Computed values

* GaF3(01-12) with one added GaF3 unit, ligand transfer F* + AlCl(CH3)2 → CH3* + AlFCl(CH3), which hands CH3 to the added Ga atom (originally bonded to 6 F), 2.01 nm² cell: HSE06-D3(BJ)//r²SCAN+rVV10 (remark: not checked against measurements) lowest bound-state energy found, referenced to the separated reactants -3.77 eV, ΔEr from the lowest-energy bound state found to the separated products 2.29 eV
* (110) surface of ZnF2 with one extra ZnF2 unit, ligand transfer F* + TiCl4 → Cl* + TiFCl3, which hands Cl to the added Zn atom (originally bonded to 5 F), cell area 1.65 nm²: RPBE//r²SCAN+rVV10 (remark: not checked against measurements) lowest bound-state energy found, referenced to the separated reactants -0.55 eV
* amorphous HfF4 model, ligand transfer F* + Al(C2H5)3 → C2H5* + AlF(C2H5)2, which hands C2H5 to a top Hf atom (originally bonded to 6 F), cell area 1.39 nm²: RPBE//r²SCAN+rVV10 (remark: not checked against measurements; one site of one small amorphous model) lowest bound-state energy found, referenced to the separated reactants -0.07 eV, ΔEr from the lowest-energy bound state found to the separated products 0.41 eV
* ScF3(100) at its fivefold site, ligand transfer F* + AlCl2(CH3) → Cl* + AlFCl(CH3), which hands Cl to a top Sc atom (originally bonded to 5 F), 1.62 nm² cell: RPBE//r²SCAN+rVV10 (remark: not checked against measurements) lowest bound-state energy found, referenced to the separated reactants -1.64 eV, ΔEr from the lowest-energy bound state found to the separated products 1.73 eV
* (0001) surface of fluorinated α-Al2O3, 10.2 F atoms/nm², ligand transfer F* + HCl → Cl* + HF, which hands Cl to a top Al atom (originally bonded to 2 O and 2 F), cell area 1.37 nm²: rev-vdW-DF2//r²SCAN+rVV10 (remark: not checked against measurements; the starting site has a lower form) lowest bound-state energy found, referenced to the separated reactants -0.50 eV, ΔEr from the lowest-energy bound state found to the separated products 0.70 eV
* InF3 surface with (01-12) orientation, ligand transfer F* + BBr3 → Br* + BFBr2, which hands Br to a top In atom (originally bonded to 6 F), cell area 1.17 nm²: r²SCAN+rVV10 (remark: not checked against measurements) lowest bound-state energy found, referenced to the separated reactants -2.66 eV, ΔEr from the lowest-energy bound state found to the separated products 1.47 eV
* fluorinated monoclinic HfO2(-111), with 18.3 F per nm², ligand transfer F* + TiCl4 → Cl* + TiFCl3, which hands Cl to a top Hf atom (originally bonded to 5 F and 3 O; already with 1 Cl in place of as many F), 1.31 nm² cell: RPBE//r²SCAN+rVV10 (remark: not checked against measurements; the starting surface has a lower form; the surface is metastable, as it has a lower form) lowest bound-state energy found, referenced to the separated reactants 0.71 eV
* five-coordinate site of α-AlF3(01-12), ligand transfer F* + Al(C2H5)3 → C2H5* + AlF(C2H5)2, which hands C2H5 to a top Al atom (originally bonded to 5 F), cell area 1.92 nm²: RPBE//r²SCAN+rVV10 (remark: not checked against measurements) lowest bound-state energy found, referenced to the separated reactants -0.64 eV
* fluorinated β-Ga2O3(010) with 11.6 F/nm², ligand transfer F* + TiCl4 → Cl* + TiFCl3, which hands Cl to a top Ga atom (originally bonded to 3 F and 2 O), cell area 1.37 nm²: rev-vdW-DF2//r²SCAN+rVV10 (remark: not checked against measurements; the surface is metastable, as it has a lower form) lowest bound-state energy found, referenced to the separated reactants -1.60 eV, ΔEr from the lowest-energy bound state found to the separated products 1.00 eV